Calculated properties

Calculations on AlGa3N2P2 (space group P3m1) (+2.4% biaxial strain in the (0001) plane, other dimensions held) with PET-OMat-S (machine-learned potential) yield an energy relative to the unstrained cell of 12.08 meV/atom and a mean in-plane stress, positive in tension of 4.843 GPa.
With PW91, we obtain for LiSbS<sub>2</sub> (space group #164) (remark: doubtful: it includes the strain energy of another functional's geometry) a formation energy of -0.64 eV/atom.
Calculations on GaAl<sub>2</sub>B<sub>3</sub>N<sub>6</sub> (space group #8) (uniaxial strain ∥ [010]: +0.75%) with PBE+D3(BJ) yield an energy relative to the unstrained cell of 0.840 meV/atom and a uniaxial stress, positive in tension of 4.311 GPa.
Calculations on WMoN2 (space group Pmm2) (+0.75% uniaxial strain along [100]) with r2SCAN+SOC yield a calculated band gap of 0.00 eV.
Calculations on SiGe<sub>3</sub> (space group #186) with GGA-PBE yield a density of 4.477 g/cm³, a mean distance to the nearest neighbour of 2.448 Å, a lattice constant a of 4.002 Å, a lattice constant c of 13.15 Å and a mean distance from the Si site to its 4 nearest neighbours of 2.442 Å.
Calculations on Ti<sub>5</sub>CoSn<sub>3</sub> (space group #193) with GGA-PBE yield a lattice constant a of 8.240 Å and a lattice constant c of 5.463 Å.
Calculations on ScBa<sub>2</sub>Cu<sub>3</sub>O<sub>7</sub> (space group #47) (8 GPa) with rev-vdW-DF2 yield a density of states within about 0.4 eV of the Fermi level of 0.226 states/eV per atom.
Calculations on MnCoF<sub>4</sub> (space group #65) (uniaxial strain ∥ [100]: +0.8%) with GGA-PBEsol yield a lattice constant a of 6.760 Å, a lattice constant b of 6.710 Å, a lattice constant c of 3.198 Å, a density of 4.347 g/cm³, a mean distance to the nearest neighbour of 2.033 Å and a shortest distance from F to its first shell of neighbours of 2.009 Å.
With GGA-PBEsol, we obtain for HgAl2Te4 (space group I-4) a volume of 31.6 Å³/atom.
With PET-MAD-S 1.6 (machine-learned potential), we obtain for V2Al5 (space group P4/mbm) a volume of 15.4 Å³/atom.
With GGA-PBEsol, we obtain for ThSi (space group P63/mmc) (+3% uniaxial strain along [0001]) (remark: without LO-TO splitting) a highest zone-center phonon of 270 cm-1.
With GGA-PBE, we obtain for NiAl<sub>2</sub> (space group #71) a density of states within about 0.2 eV of the Fermi level of 0.266 states/eV per atom and a mean Fermi velocity of 7.721 10⁵ m/s.